{"compound": "o-HfO2", "space_group": "Pca2_1", "system": "Mg incorporated on the Hf sublattice neighboring Ta incorporated on the Hf sublattice, lowest-energy structure taken separately for each charge", "method": "hybrid DFT (HSE06)", "remark": "not checked against measurements", "ΔE_form at ε_vol = -1.5% (hydrostatic), q = -1, E_F at VBM [meV]": -42, "ΔE_form at ε_vol = +1.5% (hydrostatic), q = -1, E_F at VBM [meV]": 28, "change in defect formation energy at -2% biaxial strain in the (001) plane for charge state -1, with the Fermi level at the VBM [meV]": -189, "change in defect formation energy at +2% biaxial strain in the (001) plane for charge state -1, with the Fermi level at the VBM [meV]": 34, "change in defect formation energy at -1% strain under uniaxial stress along [100], charge state -1, Fermi level at the VBM [meV]": -34, "change in defect formation energy at +1% strain under uniaxial stress along [100], charge state -1, Fermi level at the VBM [meV]": 20}
{"compound": "GaN", "system": "Li incorporated on the Ga sublattice neighboring Zn incorporated on the Ga sublattice, charge -1, spin 1, about Cs symmetry, nucleus: N with 3 Ga at 1.95 Å and 1 Li at 2.28 Å, with the most spin", "method": "hybrid DFT (HSE06)", "p-projected spin magnetization within the atom's PAW sphere [electrons]": 0.510}
{"compound": "the product complex of the gas-phase ligand exchange ReF6 + TiCl4 → ReClF5 + TiCl3F", "system": "doublet", "method": "ωB97X-D3(BJ)", "Ti-F bond distance (bond that forms during the reaction) [Å]": 1.73, "Ti–F Mayer BO (bond made in the reaction)": 1.04}
{"compound": "SiH4* → SiH3* + H* on Mo(321) precovered with 6.3 I/nm²", "system": "simulation cell of 1.11 nm² in the surface plane", "method": "optB88-vdW//rev-vdW-DF2", "remark": "the same calculation in rev-vdW-DF2 missed its lab check on clean surfaces' barriers; an adsorbed state may be short-lived; it may split as it lands", "activation energy from the adsorbed reactant [eV]": 0.02}